First-principles data

compound & symmetry & lab value & functional & remark & formation energy per atom [eV/atom] \\
\hline
HgZn3S4 & Cm & - & GGA-PBEsol & - & -0.7 \\
CsScF₄ & I4̄m2, #119 & - & RPBE & doubtful: it relaxed to a cell whose proportions differ from the given one's by over 8% & -3.4 \\
RuNi & Pm-3m, cubic & - & WC & - & 0.3 \\
WMoP₃As & Cm & - & PET-MAD-S 1.6 (machine-learned potential) & - & -0.4 \\
Cd3ZnSe4 & P21 & - & GGA-PBEsol & - & -0.6 \\
Au$_{5}$PdSn$_{2}$ & Pmm2, orthorhombic & - & GGA-PBE & - & -0.1 \\
TiNbGe$_{2}$Si$_{2}$ & C2, monoclinic & - & revPBE & doubtful: it includes the strain energy of another functional's geometry & -0.4 \\
3R β-CuCNS & - & - & r²SCAN & doubtful: it includes the strain energy of another functional's geometry & 0.1 \\
Mg$_{2}$SbS$_{2}$ & P6$_{3}$/mmc, hexagonal & - & PET-OMAD-S (machine-learned potential) & doubtful: it includes the strain energy of another functional's geometry & -0.5 \\
rocksalt BP & - & BP (cubic, F-43m): formation enthalpy = -27.6 kcal/mol (298 K) & rSCAN & doubtful: it includes the strain energy of another functional's geometry & 0.7 \\
BiNiTiO$_{5}$ & P-1, triclinic & - & PBE+U & - & -2.1 \\
LaYAu2Bi4 & P4mm & - & GGA-PBEsol & - & -0.6 \\
Hg3STe2 & P-3m1 & - & optB88-vdW & doubtful: it includes the strain energy of another functional's geometry & 0.0 \\
Li$_{3}$Ga$_{3}$NbO$_{8}$ & R-3m, rhombohedral & - & r²SCAN & doubtful: it includes the strain energy of another functional's geometry & -2.1 \\
PbSiCSn & P3m1, trigonal & - & GGA-PBE & - & 0.8 \\
Pb$_{2}$ZrTiO$_{6}$ & Pmm2, orthorhombic & - & SevenNet-0 (machine-learned potential) & - & -2.4 \\